First-principles data

TaNb14Sn (P4/mmm) by HSEsol => mean density of states in a window of roughly ±0.4 eV centred on E_F 0.901 states/eV per atom
(110)-oriented RhPdZnAl surface (P4mm), 4.3 Å thin film by HSE06 => mean density of states in a window of roughly ±0.2 eV centred on E_F 0.274 states/eV per atom
CoPt2Ni4, film with its surfaces parallel to the (100) planes, slab thickness of about 8 Å, indexed in the ordered cell, Pt atoms nearest the surface replaced with Au by HSE06 => net spin moment 0.92 μB per atom
(010)-oriented HfNbNiSi2 surface (C2/m), 7.6 Å thin film by r2SCAN => work function φ 4.34 eV
Ag2Al (P4/nmm), (110) surface, 8.1 Å film by EAM (force field) => γ_surf 0.98 J/m^2
ZrHf2SeS5 (Cm) by r2SCAN+D3(BJ) => cell volume per atom 22.9 Å³ per atom
(110)-oriented Hf4VN4 surface (I4/m), 4.9 Å thin film by r2SCAN+SOC (remark: doubtful: it includes the strain energy of another functional's geometry) => γ_surf 2.88 J/m^2
IrRhZnAl (F-43m) by PBEsol => cell volume per atom 13.3 Å³ per atom
YAgSe2 (P-3m1) by HISS => calculated minimum direct band gap 2.870 eV
GaSi3C3N (Pm) by r2SCAN => θ_D from the mean sound velocity 991.8 K
CoCr2SSe3 (P1) by PBEsol => mean density of states in a window of roughly ±0.4 eV centred on E_F 0.628 states/eV per atom, largest local spin magnetic moment μ_spin 2.210 μ_B
YCr2O6 (P-31m) by r2SCAN => lattice constant a 4.933 Å, unit-cell parameter c 4.802 Å, mass per unit volume 4.741 g/cm^3, average nearest-neighbour interatomic distance 1.916 Å, shortest interatomic distance 1.869 Å
zinc-blende HgSe (F-43m), Li substituting for Hg, 12.5% Li by PBEsol => calculated energy of the lowest unoccupied state relative to the highest occupied state 0.000 eV
Pt2CuZn (P4/mmm) by HSE06 (remark: doubtful: the average over energy may be far from the value at the Fermi level itself, and can even change the other way) => mean density of states in a window of roughly ±0.4 eV centred on E_F 0.294 states/eV per atom
(010)-oriented La3Co2Ga3 surface (C2/m), 6.5 Å thin film by PBEsol => mean density of states in a window of roughly ±0.2 eV centred on E_F 0.751 states/eV per atom
In2Ga4P5As (P3m1), Cd replacing Ga (Cd_Ga) (site 2 of 4), substituted fraction x = 1/16 by r2SCAN => lattice constant a 3.996 Å, unit-cell parameter c 19.66 Å, mean dopant–neighbour distance over the 4 closest atoms 2.540 Å, relative change in volume per atom 0.805 %
TaV2W2Si10 (I4/mmm), Mo substituting for W, 25% Mo by r2SCAN => mean density of states in a window of roughly ±0.4 eV centred on E_F 0.273 states/eV per atom
(001)-oriented Ta4Au surface (Fmmm), 11.3 Å thin film by r2SCAN => mean density of states in a window of roughly ±0.2 eV centred on E_F 0.852 states/eV per atom
Ni5Ge (Cmme), (110) surface, 8.1 Å film by MACE-MPA-0 (machine-learned potential) => γ_surf 1.99 J/m^2
(100)-oriented PdAu2Sn6 surface (C2/m), 10.1 Å thin film by vdW-DF-cx => work function φ 4.22 eV
(100)-oriented Gd2Au2Sn surface (P4/mbm), 3.9 Å thin film by r2SCAN => net spin moment 2.97 μB per atom
Hf5TiPdSb (Pmm2) by r2SCAN => formation energy per atom -0.30 eV per atom
bismuth tantalate (BiTaO4) (Pnc2), Ga replacing Bi (Ga_Bi), substituted fraction x = 1/4 by WC (remark: doubtful: it includes the strain energy of another functional's geometry) => substitution energy -0.46 eV
(110)-oriented ThNiSi surface (I4_1md), 5.7 Å thin film by PBEsol => γ_surf 1.71 J/m^2
MnAl2Ge (Cmcm) by LDA => net spin moment 0.00 μB per atom
CaLa2CSn (P4/mmm) by HSE06 => mean density of states in a window of roughly ±0.4 eV centred on E_F 0.167 states/eV per atom
CoNi8 (I4/mmm) by PBEsol => mean density of states in a window of roughly ±0.4 eV centred on E_F 1.372 states/eV per atom, spin polarization ratio near the Fermi energy -67.87 %, largest local spin magnetic moment μ_spin 1.794 μ_B
Mg3MnN3 (Cmcm), O replacing N (O_N) (6-fold site), substituted fraction x = 1/12 by MVS (remark: doubtful: the moment doesn't fit the electron count, so bands are partly filled on this k-mesh) => total spin moment per cell 1.5 μ_B, largest local spin magnetic moment μ_spin 3.335 μ_B
Ca2VMnO7 (Cm), neutral Ca self-interstitial (Ca_i), 33-atom cell, μ_i = μ_i(pure element) by r2SCAN+rVV10 (remark: doubtful: it includes the strain energy of another functional's geometry) => defect formation enthalpy ΔH_f -4.08 eV
Zr3W3N4 (C2), neutral W monovacancy (V_W) (site 1 of 2), 30-atom host supercell by r2SCAN+SOC => mean density of states in a window of roughly ±0.4 eV centred on E_F 0.354 states/eV per atom
NiBi2 (Pa-3), Sb replacing Bi (Sb_Bi), substituted fraction x = 1/16 by r2SCAN => lattice constant a 6.520 Å, mean dopant–neighbour distance over the 3 closest atoms 2.606 Å, relative change in volume per atom -0.768 %
NbMo2C3 (P-62c) by LDA => calculated band-gap energy 0.00 eV